| Formula | Space group | Functional | Result | measured |
|---|---|---|---|---|
| Ag2CO3 | C2/c, #15 | PBE+D3 | crystal density 5.84 g/cm^3 | Ag2CO3 (P21/m): density 6077 kg/m³ (298 K) |
| SrThTa2O8 | P2, #3 | r2SCAN meta-GGA | crystal density 8.28 g/cm^3; cohesion energy 7.34 eV atom⁻¹ | - |
| ThI2F2 | R-3m | r²SCAN+rVV10 | crystal density 5.91 g/cm^3; energy relative to competing phases 70 meV per atom; cohesion energy 5.06 eV atom⁻¹ | - |
| Cs3Sb2Br9 | P-3m1, #164 | r²SCAN+rVV10 | crystal density 4.41 g/cm^3; cohesion energy 2.87 eV atom⁻¹ | - |